Calculations on ScCl3 in R-3, no. 148 with LDA yield a m_h* (harmonic average over directions) of 1.380 m_0.
With LDA, we obtain for ordered GeS0.5Se0.5 in P2_1/m, no. 11 a m_h* (harmonic average over directions) of 0.454 m_0.
Calculations on BaSrHfTiO6 in Pmmm, no. 47 with r²SCAN (remark: doubtful) yield a m_h* (harmonic average over directions) of 1.297 m_0.
With GGA-PBE, we obtain for Y3ScHfZrO10 in Cm, no. 8 a m_h* (harmonic average over directions) of 1.771 m_0 and a mixing energy relative to Y4HfZrO10 and Sc4HfZrO10 in the Amm2 structure of 13.69 meV atom⁻¹.